- the reaction Rh(acac)(CO)2* → Rh(CH3C(O)CHC(CH2)O)(CO)2* + H* on Rh(211) precovered with 5.6 Al per nm², 1.78 nm² cell, acac: acetylacetonate: rev-vdW-DF2 TS C···H distance (bond cleavage) 1.63 Å, TS imaginary mode frequency with a frozen slab (absolute value) 879 cm^-1, total net Bader charge of the adsorbed species in the TS geometry -2.21 e, zero-point vibrational energy correction to the forward reaction barrier -0.19 eV
- reaction Ru(Me-amd)2(CO)2* → Ru(CH3NC(CH3)NCH2)(Me-amd)(CO)2* + H* on Ru(10-15) precovered with 5.9 NH per nm², 1.69 nm² cell, Me-amd: N,N'-dimethylacetamidinate: rev-vdW-DF2 (remark: the layer rearranges into a higher form than its reference, and a lower one may exist; the search may have missed a lower arrangement of the layer) TS C···H distance (bond cleavage) 1.49 Å, TS imaginary mode frequency with a frozen slab (absolute value) 913 cm^-1, total net Bader charge of the adsorbed species in the TS geometry -1.28 e, zero-point vibrational energy correction to the forward reaction barrier -0.15 eV
- the reaction CH3CH2OH* → CH2CH2OH* + H* on Mo(110) precovered with 8.9 Cl per nm², 1.12 nm² cell: rev-vdW-DF2 (remark: the layer rearranges into a higher form than its reference, and a lower one may exist) TS C···H distance (bond cleavage) 1.65 Å, TS imaginary mode frequency with a frozen slab (absolute value) 954 cm^-1, total net Bader charge of the adsorbed species in the TS geometry -0.35 e, zero-point vibrational energy correction to the forward reaction barrier -0.14 eV